formula & case & method & remark & result \\
\hline
bare W(110) & reaction [C6H6N]* + AlCl3 → Cl* + [C6H6N]AlCl2* at a full inhibitor layer of aniline (bound by aniline → C6H6N* + ½ H2; 2.7 per nm²), 1.48 nm² cell & r²SCAN+rVV10 & - & Bader charge of the reacting W atom at the transition state 0.13 e; Bader charge of the reacting N atom at the transition state -1.22 e; Bader charge of the reacting Al atom at the transition state 2.35 e; Bader charge of the reacting Cl atom at the transition state -0.67 e \\
uncovered t-W₂N(001), β-Mo₂N prototype & reaction Ru(tmm)(CO)3 → Ru(tmm)(CO)2* + CO* (Ru(tmm)(CO)3 = tricarbonyl(trimethylenemethane)ruthenium), 1.46 nm² cell & r²SCAN+rVV10 & an unconfirmed saddle; the saddle may be that of another motion; the slab has a lower form & Bader charge of the reacting W atom at the transition state 1.41 e; Bader charge of the reacting Ru atom at the transition state 0.45 e; Bader charge of the reacting C atom at the transition state -0.14 e \\
amorphous WO3 with 4.1 OH per nm² (a model of tungsten's native oxide) & reaction C5H13O3Si* + H2O → C5H14O3Si + OH* at a full inhibitor layer of trimethoxy(propyl)silane (bound by Si(nPr)(OMe)3 + H* → SiC5H13O2* + CH4O; 2.0 per nm²), 1.46 nm² cell & r²SCAN+rVV10 & one patch of a glass that a learned potential made & Bader charge of the reacting W atom at the transition state 3.16 e; Bader charge of the reacting H atom at the transition state 0.64 e \\
bare W-terminated (0001) surface of WC & reaction Ru(EtCp)2 → C14H17Ru* + H* (by C-H scission; Ru(EtCp)2 = bis(ethylcyclopentadienyl)ruthenium) at a full inhibitor layer of (dimethylamino)trimethylsilane (bound by SiMe3(NMe2) → SiC4H12N* + CH3*; 1.1 per nm²), 0.88 nm² cell & r²SCAN+rVV10 & an unconfirmed saddle & Bader charge of the reacting W atom at the transition state 0.93 e; Bader charge of the reacting C atom at the transition state -0.34 e; Bader charge of the reacting H atom at the transition state -0.10 e \\